{"compound": "monoclinic Ag2CdGeTeSe3", "space_group": "Cm, #8", "system": "(010) facet", "method": "r2SCAN+rVV10", "surface energy [J/m2]": 0.52}
{"compound": "tetragonal Nb4O (niobium oxide)", "space_group": "I4/mmm, #139", "system": "(100) facet", "method": "DFT (r2SCAN)", "surface energy [J/m2]": 1.97}